We ran PBEsol+DMFT at 600 K with a fixed double counting, paramagnetic on MnZrLuB6 in #55 (double counting: fixed, kelvin: 600) and found that its gap in the paramagnetic DMFT spectral function is 0.0 eV, its m*/m_DFT from DMFT is 1.20, its DMFT electronic specific heat coefficient per formula unit is 3.9 mJ/(mol K²), its largest long-lived local moment along one axis in paramagnetic DMFT is 0.20 Bohr magnetons and its maximum instantaneous local moment along a single axis (DMFT) is 1.87 Bohr magnetons. When AuPtAgO2 in #10 is calculated with DFT (r2SCAN) (remark: the magnetic order is undecided), the magnetization M is 0.03 Bohr magnetons per atom. When OsYO4 in #14 is calculated with hybrid DFT (HSE06), the formation energy from the elements is -2.17 eV per atom. When Ge3As6S in #12 is calculated with r2SCAN+rVV10, the average volume per atom is 25.0 Å3/atom. When Rh2Mn2MgP4 in #11 is calculated with DFT (r2SCAN) (remark: the magnetic order is undecided), the magnetization is 0.32 T, the magnitude of the spin polarization at the Fermi level is 19 % and the E(lowest non-FM order) − E(FM) is -51 meV per magnetic atom. We ran r2SCAN+rVV10 on RuFeP3 in #12 and found that its average volume per atom is 13.2 Å3/atom. We ran the relaxation of a second structure type (r2SCAN+rVV10) on beta-sodium aluminate and found that its calculated band gap Eg in the α-NaFeO2-type structure with the functional used is 5.93 eV. We ran DFT (r2SCAN) on WInO in #147 and found that its ρ is 10.18 g/cm3, its energy relative to the most stable decomposition products is 82 meV per atom, its cohesive energy (E_coh) is 5.37 eV per atom and its DOS(EF) is 0.30 per eV per atom.